Computed values

Compound; Symmetry; Case; Functional; Remark; Result
wurtzite AlN; P63mc; Sc on Al's site next to Y on Al's site, charge 0, atom: N with 2 Al at 1.84 Å, 1 Sc at 2.04 Å and 1 Y at 2.16 Å, 2.0 Å from the defect; r2SCAN; -; "QTAIM atomic charge of N in the ground state -2.12 e; change in N Bader charge relative to the perfect crystal 0.28 e"
α-GaN; -; B-on-Ga substitution complexed with a Fe-on-Ga substitution, charge +1, spin 3, about C1 symmetry, nucleus: Ga with 4 N at 1.94 to 1.96 Å, 3.18 Å from the atom with the most spin; PBEsol on HSE06 geometries; "a state with opposed spins is lower; not HSE06's ground state; the isotropic part lacks core polarization"; "Fermi contact term for ⁶⁹Ga 8.19 MHz; dipolar hyperfine coupling T(⁶⁹Ga) (A∥ = A_iso + 2T) 1.19 MHz"
the reactant complex of the gas-phase abstraction Sn(CH3)4 + O → Sn(CH2)(CH3)3 + OH; -; triplet; ωB97X-D3(BJ); -; "d(C–H) for the bond broken by the reaction 1.10 Å; C-H Mayer bond order (bond broken by the reaction) 0.95; O–H separation for the bond created by the reaction 2.56 Å; O-H Mayer bond order (bond formed by the reaction) 0.00"
the reaction CCHCO* → CHC* + CO* on Pt(111); -; -; optB88-vdW//rev-vdW-DF2; the same calculation in rev-vdW-DF2 missed its lab check; activation energy from the adsorbed reactant 0.85 eV
Co substituting for W at the coincidence interface of tetragonal WSi2(110) with Si-terminated 3C-SiC(111); -; areal solute density 1/0.71 nm⁻², commensurate 4:9 surface cells, θ = 0.2°, ε(SiC) = -1.7%, -2.5%; r2SCAN; "not checked against measurements; an idealized interface, with no sites tried inside the SiC; includes a transfer of charge that parted faces wouldn't have"; FS segregation energy on the SiC side of the fracture with respect to substitutional solute in bulk WSi2 (negative favors segregation) -0.08 eV
(Mg, Si) co-doped layered hexagonal AlN with 16.7% Mg and 16.7% Si on the cation sites, layers held flat; -; pinned to the wurtzite polymorph's (0001) surface mesh, biaxial in-plane strain of +3%, cation disorder from a single Al32Mg8Si8N48 SQS; r2SCAN; not checked against measurements; energy referenced to the wurtzite film 245.5 meV per formula unit
amorphous Ga-Zn mixed oxide with a molar Ga-to-Zn ratio of 2:1; -; "Ga atom (bonded to 5 O; 3.54 Å from the defect) at an O vacancy (charge +2; the missing O was bonded to 2 Ga and 1 Zn; nearest metals Ga at 2.1 Å, Zn at 2.1 Å, Ga at 2.5 Å, Zn at 2.8 Å and Ga at 3.1 Å)"; r2SCAN; "not checked against measurements; a learned potential made the glass; includes a lasting rearrangement of the glass; without the cell's charged background, about 0.2 eV higher per unit of positive charge; with the core hole its sign may differ"; "initial-state contribution to the Ga 1s binding energy shift from the average over Ga atoms in the defect-free film 0.34 eV; Ga 1s BE shift (initial state only, same atom, defective minus pristine) 0.23 eV"
tungsten substituting for cobalt at the coincidence interface between Si-terminated CoSi2(111) and N-terminated WC-type TaN(0001); -; areal solute density 1/0.86 nm⁻², commensurate 7:12 surface cells, θ = 10.9°, ε(TaN) = -2.2%, -2.2%; r2SCAN; "not checked against measurements; an idealized interface, with no sites tried inside the TaN; a lower structure may exist; the clean interface may be only metastable; the conductor would break within itself first; the fracture surfaces are metastable"; free-surface segregation energy from its most stable form, off the lattice sites beside an empty Co site, in bulk CoSi2 (negative if bound) (solute on the CoSi2 fracture surface) -0.83 eV